DFT results

compound, space group, case, theory, result
ThNiZn12, Fm-3c, -, DFT-LDA, calculated density 8.98 g cm⁻³; E_compound − E_competing phases -9 meV atom⁻¹; D(E_F) 0.20 per eV per atom
gold indium aluminum telluride Au2InAlTe4, No. 23, temperature: 300, Boltzmann equation in r²SCAN+rVV10, "direction-averaged lattice contribution to the thermal conductivity at 300 K from Boltzmann transport theory at the r2SCAN level 1.27 W/m·K; lowest directional κ_L at 300 K (r2SCAN, phonon BTE) 0.65 W/m·K; ratio of largest to smallest principal lattice thermal conductivity at 300 K from the phonon Boltzmann equation at the r²SCAN level 2.53; mean relative spectral width of the phonon modes at 300 K from Boltzmann transport theory at the r²SCAN level 3.92 %; proportion of κ_L due to wave-like phonon tunnelling at 300 K (Boltzmann equation, r2SCAN) 4.38 %"